Calculated properties

Formula  Space group  Case  Functional  Remark  Result
HfSi  Pnma, No. 62  (111) facet, outer planes as cut: Hf/Hf/Si/Hf at depths of 0.0/0.3/0.6/0.7 Å, axes: 6.9 × 3.8 × 5.2 Å  r2SCAN+rVV10//rev-vdW-DF2  not checked against measurements  surface energy (at mid-range chemical potentials) 2.93 J/m²
gas-phase dissociative electron attachment e⁻ + n-C3F7 → C3F6 + F⁻  -  parent molecule: heptafluoropropyl radical  B2GP-PLYP-D3(BJ)//ωB97X-D3(BJ)  not checked against measurements  thermochemical threshold energy at 0 K -0.87 eV
Cu3Al  Pmmn, No. 59  chlorine substituting for copper (Cl_Cu), the 4e Cu site, with the a axis shorter than b  RPBE + defect scattering theory  not checked against measurements  residual resistivity in the dilute limit (averaged over directions) 14.5 μΩ cm per at.%
amorphous mixed oxide of indium, gallium and zinc in the atomic proportions 2:1:1  -  Zn atom (bonded to 4 O; to 5 O without the defect; 3.72 Å from the defect) at an O vacancy holding one H (charge +1; as H on metal; the missing O was bonded to 1 In, 1 Ga and 1 Zn; nearest metals Zn at 1.7 Å, In at 2.1 Å, Ga at 2.5 Å, Ga at 3.0 Å and Zn at 3.6 Å)  DFT (r2SCAN)  not checked against measurements; a learned potential made the glass; includes a lasting rearrangement of the glass; without the cell's charged background, about 0.2 eV higher per unit of positive charge; with the core hole its sign may differ  initial-state Zn 1s binding-energy shift (relative to its element's mean in the defect-free film) 0.00 eV; initial-state Zn 1s binding-energy shift (relative to the same atom without the defect) -0.02 eV
β-Si3N4(0001) surface bearing 6.0 NH2 and 6.0 NH per nm², with adsorbed GaCl3  -  coverage 0.67 × 10¹⁴ cm⁻², molecular state  ωB97M-V//r2SCAN+rVV10  not checked against measurements; counts from the monomer, though the vapour can be largely dimers  adsorption energy (negative if bound) -2.07 eV
gas-phase reaction Al(N(CH3)2)I2 → AlHI2 + CH3NCH2  -  -  r2SCAN+rVV10//PBE0-D3(BJ)  not checked against measurements  reaction enthalpy at 298 K 193.1 kJ/mol
gas-phase dissociative electron attachment e⁻ + MoCp2(OH)2 → MoCp2(OH)⁻ + OH  -  -  ωB97M-V//ωB97X-D3(BJ)  not checked against measurements  thermochemical threshold energy at 0 K 2.20 eV
amorphous Si2N2O with 1.7 NH2, 3.4 OH and 3.4 NH per nm²  -  etch step (*NH)2(*O)SiF + HF(g) + H2O(g) → (*NH)(*O)SiF2 + *NH2 + H2O(g) (HF breaking the Si-N back bond, with H2O as the proton's relay), at the Si that starts bonded to F at 1.59, O at 1.64, N at 1.69 and N at 1.71 Å, whose 1.71 Å bond breaks, 1.18 nm² cell  r2SCAN+rVV10  one patch of a glass that a learned potential made; one site of one small amorphous model; the surface is metastable, as it has a lower form  zero-point correction to the activation barrier (from the adsorbed state) -0.04 eV; zero-point correction to the transition-state energy (relative to the separated reactants) 0.18 eV; zero-point correction to the co-adsorption energy of both molecules before reaction 0.21 eV
the gas-phase reaction HfCp2Me2 + H2O → HfCp2Me(OH) + CH4  -  -  ωB97M-V//PBE0-D3(BJ)  not checked against measurements  reaction enthalpy at 298 K -153.3 kJ/mol; Gibbs energy of reaction at 298 K and 1 bar -151 kJ/mol; Gibbs energy of reaction at 500 K and 1 bar -149 kJ/mol; Gibbs energy of reaction at 700 K and 1 bar -147 kJ/mol
one Ru atom filling a single Cu vacancy 3.5 Å beneath the Al-terminated (001) facet of CuAl2 (θ)  -  -  rev-vdW-DF2  -  height of Ru above the clean surface's top atoms -3.41 Å; displacement of Ru from the lattice site 0.06 Å; distance from Ru to the nearest Al 2.53 Å; distance from Ru to the nearest Cu 2.55 Å; Bader charge of Ru -3.51 e; largest displacement of a host atom 0.23 Å
2H-MoSe2  P63/mmc, No. 194  gallium substituting for molybdenum (Ga_Mo)  r2SCAN+rVV10 with HSE06 band edges  such peaks were too low in GaN; this method missed its lab check on levels  emission peak if radiative (electron capture at charge 0) 0.77 eV
low-density amorphous InGaZnO4 (5.53 g/cm³)  -  Zn atom (bonded to 4 O; 2.39 Å from the defect) at interstitial H (charge -1; as a hydroxyl; nearest metals Zn at 2.4 Å, Zn at 2.6 Å, In at 2.8 Å, Zn at 3.2 Å and In at 3.3 Å)  LAK on r2SCAN geometries  such values missed their lab check; a learned potential made the glass; metals trap two of the electrons, and in HSE06 such forms are almost never as stable as charge +1  quadrupole coupling C_Q of ⁶⁷Zn 12.5 MHz
zb-AlN:Zn,V with Zn on 4.17% and V on 2.08% of cation sites  -  zero stress, one Al45Zn2VN48 special quasirandom structure (SQS)  HSE06 on r2SCAN+rVV10 geometries  this method missed its lab check  theoretical band gap (counting any defect levels) 1.82 eV
amorphous HfO2 on monolayer MoS2  -  O atom (bonded to 1 H at 0.97 Å and 1 Hf at 1.93 Å with an angle of 124°; 1.4 Å into the amorphous HfO2 from the interface) in a stack  PBEsol ΔSCF on HSE06+D3(BJ) geometries  atoms' shifts narrowly missed their lab check; one small model of the interface  core-level O 1s binding-energy shift (relative to the mean line inside the amorphous HfO2) 0.03 eV; initial-state part of the O 1s shift (relative to the mean line inside the amorphous HfO2) -0.53 eV; final-state (screening) part of the O 1s shift (relative to the mean line inside the amorphous HfO2) 0.56 eV
amorphous SiO2 with 4.1 OH per nm²  -  H2 adsorbed on a full inhibitor layer of ethanol (bound by EtOH + OH* → C2H5O* + H2O; 3.4 per nm²), 1.45 nm² cell  transition-state theory on r2SCAN+rVV10  this method missed its lab check on layers' densities and losses; one patch of a glass that a learned potential made; the slab has a lower form  Arrhenius activation energy of molecular desorption (250 °C) 0.01 eV; log10 of the prefactor of molecular desorption in s⁻¹ (250 °C) 12.3; log10 of the rate constant of molecular desorption in s⁻¹ (150 °C) 12.1; log10 of the rate constant of molecular desorption in s⁻¹ (250 °C) 12.2; log10 of the rate constant of molecular desorption in s⁻¹ (350 °C) 12.2; log10 of the rate constant of molecular desorption in s⁻¹ (450 °C) 12.2
gaseous ZrF4  -  10 Pa in 100 Pa of N2  ωB97M(2)//PBE0-D3(BJ)  not checked against measurements  log10 of the equilibrium fraction of formula units that are monomers (100 °C) -1.2; log10 of the equilibrium fraction of formula units that are monomers (200 °C) 0.0; log10 of the equilibrium fraction of formula units that are monomers (300 °C) 0.0; log10 of the equilibrium fraction of formula units that are monomers (400 °C) 0.0
freestanding (100)-oriented film of θ-phase Al2O3 (C2/m, 6 cation layers thick)  -  indexed with a = 11.8 Å, b = 2.9 Å, c = 5.6 Å, (2×1) slab, each surface with 5 adsorbed H2O per 33 Å²  PBEsol on r2SCAN+rVV10 geometries  not checked against measurements; some molecules are loosely bound and turn easily; sensitive to the arrangement of H  magnitude of the difference between its faces' vacuum levels 0.03 eV
otherwise H-covered Si(001) with a (2×1) reconstruction  -  reaction B2H6(g) → BH3* + BH3(g) (dissociative adsorption; one BH3 stays on the C atom) at the two atoms of one dimer (bare Si and bare C), slab model with a 2.36 nm² lateral cell  r2SCAN+rVV10  not checked against measurements; other bonds change too  reaction energy (from the separated reactants to the separated products) -0.49 eV
polar o-HfO2 co-doped with cation-site Sc (12.5%) and anion-site F (6.25%)  -  zero stress, one Hf28Sc4O60F4 special quasirandom structure (SQS)  r2SCAN+rVV10  -  density 9.726 g/cm³; effective polar phonon frequency 314 cm-1
2×1-reconstructed clean Si(001) surface at −1.5% biaxial in-plane strain  -  reaction Ge2H6(g) → GeH3* + GeH3* (dissociative adsorption; the two halves go to facing atoms of two dimer rows) at whichever two nearby dimer atoms give the lowest path (bare Si and bare Si), slab model with a 2.29 nm² lateral cell  HSE06-D3(BJ)//r2SCAN+rVV10  r2SCAN+rVV10 missed its lab check on barriers; a state with two lone dangling bonds may have a lower, spin-polarized form  activation barrier (from the adsorbed state) 0.55 eV; transition-state energy (relative to the separated reactants) -0.32 eV; reverse barrier 1.96 eV
gaseous RuHCl3  -  name: trichlorohydridoruthenium  ωB97X-D3(BJ)  a ground state's spin is unsure  zero-point energy 0.327 eV; lowest harmonic wavenumber 88 cm-1; highest harmonic wavenumber 2335 cm-1
the reaction (Cp)* → cyclo[CCHCHCHCH]* + H* on Si-terminated CoSi2(111) precovered with 2.0 Co(Cp) per nm²  -  1.49 nm² cell  harmonic transition-state theory on r2SCAN+rVV10//rev-vdW-DF2  the same calculation in rev-vdW-DF2 missed its lab check on clean surfaces' barriers  log10 of the forward rate constant in s⁻¹ (200 °C) 10.8; log10 of the forward rate constant in s⁻¹ (300 °C) 11.2; log10 of the forward rate constant in s⁻¹ (400 °C) 11.5; log10 of the backward rate constant in s⁻¹ (300 °C, per site at unit coverages) 6.6
Ir(111), with a quarter layer of O in fcc hollows (2×2)  -  O atom (bonded to C and Al, and to Ir of the surface) of intact adsorbed AlMe2(OiPr), coverage 0.98 per nm²  r2SCAN ΔSCF on r2SCAN+rVV10 geometries  not checked against measurements; at best metastable, as a reacted form is lower  core-level O 1s binding-energy shift (relative to O bonded to C and Al in gaseous AlMe2(OiPr), after adding the adsorbate-free surface's work function) -0.53 eV; initial-state part of the O 1s shift (relative to O bonded to C and Al in gaseous AlMe2(OiPr), after adding the adsorbate-free surface's work function) 2.26 eV; final-state (screening) part of the O 1s shift (relative to O bonded to C and Al in gaseous AlMe2(OiPr), after adding the adsorbate-free surface's work function) -2.79 eV
amorphous Ga-Zn oxide (Ga:Zn = 1:2)  -  O atom (bonded to 1 Ga and 3 Zn; 3.30 Å from the defect) at an O vacancy (charge +2; the missing O was bonded to 4 Zn; nearest metals Zn at 2.2 Å, Zn at 2.6 Å, Zn at 3.0 Å, Ga at 3.1 Å and Zn at 3.2 Å)  DFT (r2SCAN)  such values missed their lab check; a learned potential made the glass  quadrupole coupling C_Q of ¹⁷O -2.09 MHz; field-gradient asymmetry η 0.68
Rh  Fm-3m, No. 225  bound vacancy–phosphorus pair  r2SCAN+rVV10 on rescaled r2SCAN geometries  not checked against measurements; it has a very soft mode at the vacancy, so its vibrations are rough  log10 of the vacancies per host atom needed to trap half of the P (100 °C) -46.2; log10 of the vacancies per host atom needed to trap half of the P (400 °C) -26.9; log10 of the vacancies per host atom needed to trap half of the P (800 °C) -17.9
Ru_n cluster (n = 5) adsorbed on a 1T-phase PtSe2 monolayer  -  lowest-energy geometry found, no chemical reaction with the support  rev-vdW-DF2  the same calculation in r2SCAN+rVV10 missed its lab check; rests on an intact structure that is metastable against reacting with the surface  binding energy per atom against isolated adatoms (positive if bound) 1.00 eV; energy to detach one atom as an isolated adatom 1.46 eV; energy per atom relative to the bulk metal 2.66 eV; binding energy per atom against free atoms (positive if bound) 4.50 eV
H2O on F-capped TiN(111), one full F layer on the next layer's N sites  -  coverage 1.08 × 10¹⁴ cm⁻², molecular state  vdW-DF2  not checked against measurements; an idealized termination  adsorption energy (negative if bound) -0.14 eV
reaction cyclo[CH2CH2CH2CH2CH]* → cyclo[CH2CH2CH2CHCH]* + H* on Si-terminated Mo3Si(110)  -  -  RPBE//rev-vdW-DF2  not checked against measurements  reaction energy (each species adsorbed separately) 0.84 eV
w-GaN:(Mg,O) with Mg substituting 2.08% of cations and O substituting 2.08% of anions  -  zero stress, one Ga47MgN47O special quasirandom structure (SQS)  DFT-PBEsol  not checked against measurements  electromechanical coupling kt² 1.6 %
process SiFBr2I(g) + e⁻ → SiBr2I(g) + F⁺(g) + 2e⁻  -  -  B2GP-PLYP-D3(BJ)//ωB97X-D3(BJ)  not checked against measurements  thermochemical threshold energy at 0 K 23.59 eV
S in place of one Si atom 3.5 Å below the Ni-terminated δ-Ni2Si(100) surface  -  axes b < a < c  r2SCAN+rVV10 on rescaled rev-vdW-DF2 geometries  the same calculation in rev-vdW-DF2 missed its lab check on pure metals; the clean slab may be magnetic  substitution energy (S taken from gaseous H2S minus H2, Si returned to solid Si) 1.61 eV
wurtzite ZnO containing 16.7 at.% magnesium relative to total cations  -  (0001) film, ε_xx = ε_yy = -1%, single SQS cell (Zn40Mg8O48)  DFT (LDA)  the same calculation in r2SCAN+rVV10 missed its lab check  optical permittivity perpendicular to c 4.40; optical permittivity along c 4.53